First-principles data

Formula, Space group, Case, Theory, Remark, Result
niningerite (MgS), -, -, DD-r2SCANH, -, excess of the least direct gap over the band gap by DD-r2SCANH 1.14 eV
silver palladium telluride (Ag2Pd14Te9), I4/m, -, PBEsol, -, formation energy -0.33 eV/atom
MgHfN2, I41/amd, -, r2SCAN+rVV10, -, magnetic moment 0.00 μB/atom
Ba2CaCoV2F14, C2/c, -, r2SCAN+U, -, free path beyond which half of the heat is carried at 300 K by the Boltzmann equation in r2SCAN+U 10.9 nm; share of the heat-carrying phonons' scattering that is by four-phonon collisions at 300 K by the Boltzmann equation in r2SCAN+U 11.9 %
Hf2PtN, Cmcm, -, r2SCAN, -, "spin polarisation of the current, negative for the minority spin 0.00 %; lowest plasma frequency of any direction 3.00 eV; highest plasma frequency of any direction 5.04 eV; resistivity times mean free path 12.5 10⁻¹⁶ Ω m²; resistivity times mean free path, along the best axis 9.7 10⁻¹⁶ Ω m²; resistivity times mean free path, along the worst axis 20.9 10⁻¹⁶ Ω m²"
Y-Ir-Sn compound Y2Ir2Sn, Immm, start: r²SCAN, G0W0@r2SCAN, -, lifetime of electrons at 2 eV by G0W0 5.6 fs; inelastic mean free path of electrons at 2 eV by G0W0 2.2 nm; lifetime of holes at 2 eV by G0W0 5.3 fs; inelastic mean free path of holes at 2 eV by G0W0 1.5 nm; inelastic mean free path of electrons at 5 eV by G0W0 0.55 nm
palladium telluride (Pd3Te), I-4, -, r2SCAN, -, "highest vibration at Γ, without the longitudinal shift 185 cm⁻¹; lowest optical vibration 32 cm⁻¹; root-mean-square frequency of the vibrations 117.2 cm⁻¹"
Y3VO6, R-3, -, r2SCAN+U+rVV10, without scattering by spins, lattice thermal conductivity along a at 300 K by the Boltzmann equation in r2SCAN+U 5.38 W/(m K); lattice thermal conductivity along b at 300 K by the Boltzmann equation in r2SCAN+U 5.38 W/(m K); lattice thermal conductivity along c at 300 K by the Boltzmann equation in r2SCAN+U 4.98 W/(m K); mean lattice thermal conductivity with one isotope of each element at 300 K by the Boltzmann equation in r2SCAN+U 5.24 W/(m K); lattice thermal conductivity in its best direction at 300 K by the Boltzmann equation in r2SCAN+U 5.38 W/(m K)
zinc indium sulfide (Zn5In2S8), I-4m2, -, r2SCAN, -, magnetic moment 0.00 μB/atom
dehydroxylated pyrophyllite (Al2Si4O11), -, (001) facet, r2SCAN+rVV10, -, surface energy 0.12 J/m2
CaRhGe, P4/nmm, spin-orbit: if heavy, linear response in r2SCAN, -, electron-phonon coupling λ 0.29
PdCrO2 delafossite, -, -, r2SCAN, -, magnetic moment 0.00 μB/atom